Computed values

interstitial O in a stack of monoclinic HfO2(010) between Mo(110) electrodes with 5.6 more O per nm², 3.3 Å deep in the electrode from interface 1, areal density 9.4×10¹³ cm⁻²
functional: PBEsol
remark: one site in one model
Bader charge of the O atom: -1.24 e

molybdenite (molybdenum disulphide) in P63/mmc, substitutional O on the S site
functional: r2SCAN+rVV10
Bader charge of the O atom (defect charge 0): -1.05 e

interstitial O in a stack with an a-HfO2 dielectric and Ru(0001) top and bottom electrodes, 3.5 Å deep in the electrode from interface 1, areal density 10.5×10¹³ cm⁻²
functional: PBEsol
remark: one site in one model
Bader charge of the O atom: -0.94 e

O interstitial in an amorphous SiO2 stack between TiN(001) electrodes with 1.7 nm⁻² excess O, 2.2 Å deep in the electrode from interface 1, areal density 8.6×10¹³ cm⁻²
functional: HSE06
remark: one site in one model; the defect moves or rebonds away from this site
Bader charge of the O atom: -1.46 e